[HISS] oxygen vacancy (V_O) close to the interface between amorphous La2O3 and amorphous SiO2, 1.8 Å into the amorphous La2O3 from interface 1, total charge +2, reaction: H in the O vacancy + H on a nearby anion → the vacancy + H2 (remark: one path at one site in one model; an end point may not be fully relaxed; may include a change elsewhere in the stack; not checked against measurements): Ea (forward) = 0.74 eV, reverse reaction barrier = 0.14 eV, reaction energy ΔEr (EFS − EIS) = 0.60 eV
[ωB97X-D3(BJ)] gas-phase reaction Hf(CH3O)3Cp + cyclo[OSiH2OSiH2] → Hf(OSiH2OSiH2(cyclo[CHCHCHCHCH]))(CH3O)3, second reactant: a molecular model of a siloxane ring of two Si; surface modeled: silica: first reactant's reacting Hf–C bond length = 2.51 Å, BO_Mayer(Hf–C) of the reacting bond in reactant 1 = 1.56, Hf Hirshfeld charge (first reactant) = 0.73 e, reacting Si-O bond distance in reactant 2 = 1.68 Å, Mayer bond index for the Si-O bond that reacts in the second reactant = 1.06, Hirshfeld stockholder charge on the Si atom where the second reactant reacts = 0.5 e
[PBE0-D3(BJ)/SMD//B3LYP-D4 with 12 explicit outer waters] aqueous half-reaction [MoOF5(OH)]²⁻ + e⁻ ⇌ [MoOF5(OH)]³⁻ (remark: the method's mean absolute error on like measurements is 0.19 V): standard electrode potential relative to the standard hydrogen electrode (SHE) = -0.26 V
[harmonic transition-state theory on RPBE//rev-vdW-DF2] Ti(NH2)(HI)I2* → Ti(NH2)I2* + HI* on N/Ti-terminated TiN(100) (remark: the path may not begin at the reactant's pose): log10(k_rev/s⁻¹) at 300 °C, per site at unit coverages = 9.8